First-principles data

When the point defect Na<sub>Mg</sub> in B1 MgO (charge state 0, total spin 1/2, point group approx. Cs) is calculated with PBEsol on HSE06 geometries (remark: HSE06, which gave the structure, may spread the hole too far; its structure isn't quite that of the measured centre), the net spin on all the Mg atoms is -0.02 electrons, the net spin on all the Na atoms is 0.00 electrons and the net spin on all the O atoms is 1.02 electrons. We ran PBEsol on HSE06 geometries on Mg<sub>Si</sub>-O<sub>i</sub> in beta-Si<sub>3</sub>N<sub>4</sub> (charge state -1, total spin 1/2, point group approx. Cs) and found that its net spin on all the Mg atoms is 0.01 electrons, its net spin on all the N atoms is 0.47 electrons, its net spin on all the O atoms is 0.49 electrons and its net spin on all the Si atoms is 0.04 electrons.